compound & case & method & remark & result \\
\hline
bare m-HfO2(-111) surface & one impact of a neutral 15 eV Ar atom, incident along the normal, aimed at a point 0.1 Å from the highest atom, which is O, on a line that passes 0.10 Å from O at the top and 1.82 Å from Hf 0.9 Å below the top, slab at 0 K, depths below the host's highest atom, negative above it & r²SCAN molecular dynamics & one trajectory, not a mean & depth of the projectile at t = 93.8 fs -1.77 Å; depth of the projectile at t = 120.8 fs -2.41 Å \\
bare Pt(111) & one impact of a neutral 6.8 eV Xe atom, incident at 30° from the normal, on a line that passes 1.76 Å from Pt at the top and 1.02 Å from Pt at the top, slab at 0 K, depths below the host's highest atom, negative above it & r²SCAN molecular dynamics & one trajectory, not a mean & depth of the projectile at t = 113.7 fs -1.75 Å; depth of the projectile at t = 149.7 fs -1.84 Å; depth of the projectile at t = 215.7 fs -2.69 Å; depth of the projectile at t = 245.7 fs -3.12 Å; depth of the projectile at t = 275.7 fs -3.54 Å; depth of the projectile at t = 335.7 fs -4.38 Å \\
bare Si(100), with buckled dimers (p(2×2)) & one impact of a neutral 15 eV Ar atom, incident along the normal, aimed at a point 0.1 Å from the highest Si atom, on a line that passes 0.10 Å from Si at the top and 1.82 Å from Si 1.4 Å below the top, slab at 0 K, depths below the host's highest atom, negative above it & r²SCAN molecular dynamics & one trajectory, not a mean & depth of the projectile at t = 1.3 fs -3.79 Å; depth of the projectile at t = 8.9 fs -3.14 Å; depth of the projectile at t = 16.7 fs -2.49 Å; depth of the projectile at t = 24.9 fs -1.85 Å; depth of the projectile at t = 32.5 fs -1.35 Å; depth of the projectile at t = 36.9 fs -1.16 Å \\
bare W(100) & one impact of a neutral 8 eV He atom, incident along the normal, on a line that passes 1.45 Å from W at the top and 1.70 Å from W at the top, slab at 0 K, depths below the host's highest atom, negative above it & r²SCAN molecular dynamics & one trajectory, not a mean & depth of the projectile at t = 24.2 fs 0.10 Å; depth of the projectile at t = 27.6 fs -0.04 Å; depth of the projectile at t = 36.5 fs -0.97 Å; depth of the projectile at t = 43.8 fs -2.12 Å; depth of the projectile at t = 47.3 fs -2.70 Å; depth of the projectile at t = 54.3 fs -3.87 Å \\
(0001) surface of graphite & one impact of a neutral 36 eV Ar atom, projectile launched perpendicular to the surface, aimed to miss one top-layer carbon atom by 0.70 Å and another by 0.72 Å, 0 K target, depths taken from the highest host atom, negative above it & r²SCAN molecular dynamics & one trajectory, not a mean & depth of the projectile at t = 1 fs -3.32 Å; depth of the projectile at t = 5.9 fs -2.67 Å; depth of the projectile at t = 10.9 fs -2.02 Å; depth of the projectile at t = 16.4 fs -1.38 Å; depth of the projectile at t = 19 fs -1.14 Å; depth of the projectile at t = 25.4 fs -0.74 Å \\